{"compound": "tungsten", "space_group": "#229", "system": "under a constant hydrostatic pressure of 8 GPa, in tension along [100], other stresses relaxed, stress and strain counted from the hydrostatic state", "method": "r2SCAN", "shortest interatomic distance d(W–W) at the highest stress for pairs that were neighbours before straining [Å]": 2.79, "maximum W-W distance at maximum stress among pairs that are neighbors at zero strain [Å]": 3.61}